Calculated properties

compound; method; remark; longitudinal speed of sound in a polycrystal [km/s]; transverse speed of sound in a polycrystal [km/s]; elastic Debye temperature [K]
cubic K2ReCl6; PET-OMat-S (machine-learned potential); not the ground state; 2.452; 1.322; 144.1